r2SCAN gives Zr$_{2}$La$_{2}$O$_{5}$Se$_{2}$ (I4/mmm) an average net Bader charge per La atom of 1.98 e, an average net Bader charge per Zr atom of 2.63 e, an average net Bader charge per O atom of -1.35 e and an average net Bader charge per Se atom of -1.23 e.

r2SCAN gives In$_{2}$Ni$_{9}$Eu (P4/mbm) a Fermi-level DOS projected onto Eu 5d orbitals (per eV per Eu atom) of 0.22, a Fermi-level DOS projected onto Eu 4f orbitals (per eV per Eu atom) of 1.78, a Fermi-level DOS projected onto Ni 3d orbitals (per eV per Ni atom) of 0.71, a Fermi-level DOS projected onto In 5s orbitals (per eV per In atom) of 0.058 and a Fermi-level DOS projected onto In 5p orbitals (per eV per In atom) of 0.20.